adsorbed W(CH<sub>3</sub>)<sub>6</sub> on W(110) | rev-vdW-DF2 | shortest interfacial H–W bond, adsorbate H to surface W: 2.09 Å | maximum W–C bond distance in the adsorbate: 2.20 Å